Formula & Case & Functional & Remark & Result \\
\hline
bare (0001) surface of α-Al₂O₃ & surface Al atom (bonded to 3 O, and to F of the adsorbate; 0.2 Å above the adsorbate-free surface's top heavy atom) beside intact adsorbed CH2F2, coverage 0.73 per nm² & HSE06 ΔSCF on r2SCAN+rVV10 geometries & its lab check passed, but had no case like this; its calibration, in a metal, may not carry over & Al 2p3/2 BE (vs. E_vac of the adsorbate-free surface, one-point calibration to experiment) 78.91 eV \\
AlN(0001) surface with three F atoms per four surface Al atoms & surface Al atom (bonded to 3 N, and to C of the adsorbate; 1.6 Å below the adsorbate-free surface's top heavy atom) beside reacted GaMe3 (split into C2H6Ga (on Al and F) and CH3 (on Al)), coverage 1.00 per nm² & HSE06 ΔSCF on r2SCAN+rVV10 geometries & its lab check passed, but had no case like this; the slab has an unscreened polarization field; the slab's own field lowers the top's lines by roughly 0.55 eV against the substrate's; its calibration, in a metal, may not carry over; other products may be lower & Al 2p3/2 BE (vs. E_vac of the adsorbate-free surface, one-point calibration to experiment) 79.12 eV \\
clean Al(111) surface & surface Al atom (bonded to 8 Al, and to W of the adsorbate; 0.2 Å below the adsorbate-free surface's top heavy atom) beside the adsorbed product of the step WF6 → WF5* + F*, coverage 0.91 per nm² & RPBE ΔSCF on r2SCAN+rVV10 geometries & its lab check passed, but had no case like this; the product may have lower forms & binding energy of the Al 2p3/2 photoemission line (zero at the Fermi level, calibrated using one measured line) 72.23 eV; XPS chemical shift of Al 2p3/2 from the substrate component -0.42 eV \\